compound  space group  case  method  result  experiment
K2Ga2S3Te  P3m1  at 1 GPa  rVV10  lowest zone-centre optic mode frequency (negative when imaginary) -491.6 cm-1  -
ZnTiSc2  No. 123  -  PBEsol  lowest zone-centre optic mode frequency (negative when imaginary) 145.0 cm-1  -
TlS3Cl  No. 160  -  r2SCAN  lowest zone-centre optic mode frequency (negative when imaginary) -63.20 cm-1; one-third of the trace of the high-frequency dielectric tensor 4.288; mean long-wavelength refractive index 2.071  -
CuTiB  No. 63  -1.5% biaxial strain in the (001) plane  PBEsol  lowest zone-centre optic mode frequency (negative when imaginary) 192.4 cm-1  -
α-copper indium diselenide  -  at 4 GPa  r2SCAN  lowest zone-centre optic mode frequency (negative when imaginary) 50.62 cm-1; mean phonon thermal conductivity κ_ph at a temperature of 300 K 7.248 W/(m·K); κ_L perpendicular to c at 300 K 7.242 W/(m·K); c-axis κ_lat at 300 K 7.261 W/(m·K); directionally averaged lattice thermal conductivity at 300 K without isotope scattering 7.324 W/(m·K)  CuInSe2 (I-42d) at ambient pressure: thermal conductivity 3.7 W/(m K) (298 K), thermal conductivity 0.086 W/(cm K) (273 K); CuInSe2 (chalcopyrite, I-42d) at ambient pressure: thermal conductivity 3.7 W/(m K) (300 K)
VSc3O4Cl4  No. 42  -  MACE-MPA-0+D3(BJ) (machine-learned potential)  lowest zone-centre optic mode frequency (negative when imaginary) 76.97 cm-1  -
lead bromide (PbBr2)  No. 225  -  PBEsol  lowest zone-centre optic mode frequency (negative when imaginary) 56.84 cm-1  -
YAl2Ga2  I4/mmm  -  MACE-MPA-0 (machine-learned potential)  lowest zone-centre optic mode frequency (negative when imaginary) 27.04 cm-1  -